Simulation summary

Task: estimate the r2SCANh result for LiNbO3-type zinc tin trioxide.
Answer: calculated band gap 2.91 eV
Measurements on it find a band gap of 3.4 eV.

Q: What does TASK give for AgInSe2 (P-4m2) (on the lattice of AgGaSe2)?
A: The calculated band gap is 1.02 eV.
In experiments on unstrained AgInSe2 (I-42d), the band gap is 1.18 eV.

Q: What does BEEF-vdW give for tetragonal AgCu5 (P4/mmm) (at a pressure of 10 GPa)?
A: The calculated band gap is 0.00 eV.

Q: What does HSE06 give for Zr8Pd (I4/mmm) (on the lattice of Ta8Pd)?
A: The calculated band gap is 0.00 eV.

Q: What does TM give for trigonal Sc2InN3 (P-3m1)?
A: The calculated band gap is 1.08 eV.

Q: What does r2SCAN+SOC give for orthorhombic PbSi4C (Imm2) (-3.6% uniaxial deformation along [010])?
A: The calculated band gap is 0.00 eV.

Task: estimate the LDA result for CsKSe (P4/nmm).
Answer: calculated band gap 1.73 eV

Task: estimate the HSE06+D3(BJ) result for rhombohedral La5C (R-3m).
Answer: calculated band gap 0.00 eV